r2SCAN+rVV10 gives one He atom in SiO2 in the amorphous state (static geometry at the minimum-energy site of one simulation cell, centre 3.05 Å from the closest atom of the guest-free glass, closest contact He···O = 3.06 Å) (remark: a learned potential made the glass) a largest harmonic wavenumber of the guest species with the host immobilized of 120 cm^-1 and a harmonic vibrational frequency of the guest's 2nd highest mode with the glass atoms frozen of 70 cm^-1.